DFT results

formula	space group	system	method	result
L12 Fe₃Al	#221	spin polarization neglected	WC	electronic density of states near the Fermi level (within about 0.4 eV) 2.215 states/eV per atom
Cs₂AgBiBr₆ double perovskite	-	-0.75% [111] uniaxial strain	DFT (PBEsol)	mean atomic volume 34.9 Å^3/atom
Al₂PAs	#115	[100], [001] shear strain component = +1.8%	DFT (PBE)	energy difference ΔE with respect to the unstrained lattice 1.246 meV/atom; τ 1.002 GPa
HfMoN₂	#187	-	DFT (PBEsol)	electronic density of states near the Fermi level (within about 0.2 eV) 0.433 states/eV per atom; Fermi velocity averaged over the Fermi surface 4.731 10⁵ m/s